## Pu2Na3Cl8 (space group C2/m)
r2SCAN+rVV10 results
density-of-states mass of conduction electrons: 7.0 m_e
effective DOS Nc (T = 300 K): 4.7e+20 cm^-3
energy separation to the next conduction band of the same spin: 0.36 eV
separation between Ec↑ and Ec↓: 1.75 eV
valence-band hole effective mass: 14 m_e
hole DOS mass mdh: 7.6 m_e

## MgCs2S2 (space group Ibam)
r2SCAN+rVV10 results
density-of-states mass of conduction electrons: 0.35 m_e
effective DOS Nc (T = 300 K): 5.3e+18 cm^-3
energy of the next conduction band above the lowest one: 0.49 eV
valence-band hole effective mass: 1.7 m_e
hole DOS mass mdh: 1.6 m_e
valence band effective density of states Nv at 300 K: 5.2e+19 cm^-3

## Mo4Co5Na2O16Cl4 (space group P-1)
r2SCAN+U results
density-of-states mass of conduction electrons: 4.3 m_e
effective DOS Nc (T = 300 K): 2.2e+20 cm^-3
energy separation to the next conduction band of the same spin: 0.01 eV
separation between Ec↑ and Ec↓: 0.10 eV
valence-band hole effective mass: 3.8 m_e
hole DOS mass mdh: 2.1 m_e

## Mn3Cr2SnP6O24 (space group P1)
r2SCAN+U results
density-of-states mass of conduction electrons: 4.7 m_e
effective DOS Nc (T = 300 K): 2.5e+20 cm^-3
energy separation to the next conduction band of the same spin: 0.26 eV
valence-band hole effective mass: 21 m_e
hole DOS mass mdh: 11 m_e
valence band effective density of states Nv at 300 K: 9.1e+20 cm^-3

## MoCd2LiF8 (space group Cmmm)
r2SCAN+U results
density-of-states mass of conduction electrons: 0.36 m_e
effective DOS Nc (T = 300 K): 5.5e+18 cm^-3
energy separation to the next conduction band of the same spin: 2.17 eV
separation between Ec↑ and Ec↓: 0.15 eV
valence-band hole effective mass: 8.8 m_e
hole DOS mass mdh: 8.5 m_e

## C7H11ClN2O2S (space group P-1)
r2SCAN+rVV10 results
density-of-states mass of conduction electrons: 14 m_e
effective DOS Nc (T = 300 K): 1.3e+21 cm^-3
energy of the next conduction band above the lowest one: 0.02 eV
valence-band hole effective mass: 4.1 m_e
hole DOS mass mdh: 4.6 m_e
valence band effective density of states Nv at 300 K: 2.4e+20 cm^-3

## TiCa2Na4P4 (space group Cc)
r²SCAN results
density-of-states mass of conduction electrons: 0.85 m_e
effective DOS Nc (T = 300 K): 2e+19 cm^-3
energy of the next conduction band above the lowest one: 0.30 eV
valence-band hole effective mass: 2.7 m_e
hole DOS mass mdh: 4.9 m_e
valence band effective density of states Nv at 300 K: 2.7e+20 cm^-3

## Bi2Sr6SbN (space group P21/c)
r2SCAN+rVV10 results
density-of-states mass of conduction electrons: 0.14 m_e
effective DOS Nc (T = 300 K): 1.3e+18 cm^-3
energy of the next conduction band above the lowest one: 0.50 eV
valence-band hole effective mass: 1.8 m_e
hole DOS mass mdh: 2.0 m_e
valence band effective density of states Nv at 300 K: 7e+19 cm^-3